DFT results

Calculations on pyrochlore Nd2Tc2O7 with r²SCAN (remark: 4f levels left out) yield an energy above the convex hull of 0.0 meV per atom, a crystallographic density Dx of 6.94 g/cm³ and a net magnetic moment excluding 4f moments of 0.00 μB per formula unit.